Calculated properties

| compound | symmetry | case | theory | cell volume per atom [Å³/atom] |
|---|---|---|---|---|
| KZrPBr2 | P-6m2 | - | PET-MAD-S 1.6 (machine-learned potential) | 31 |
| trigonal ordered In0.5Ga0.5P | P3m1 | under biaxial strain of +2.4% in the (0001) plane | PET-MAD-S 1.6 (machine-learned potential) | 24 |
| trigonal ordered AlSe0.875S0.125 | P3m1 | - | PBE+D3(BJ) | 24 |
| monoclinic Ga2NP | Cm | ε_[100] = +2%, uniaxial | PET-OMat-S (machine-learned potential) | 16 |
| monoclinic ordered In0.25Ga0.75N | Cm | - | LDA | 12 |
| hexagonal NbCrSi | P-62m | - | PBEsol | 14 |
| vacancy-ordered double perovskite rubidium hexabromoplatinate | Fm-3m | - | PBEsol | 31 |
| Y3ScCu4 | Im-3m | -1% biaxial strain in the (111) plane | PBEsol | 19 |